DFT results

1. K5CuP2 (R-3m): sX-LDA calculated band gap 1.09 eV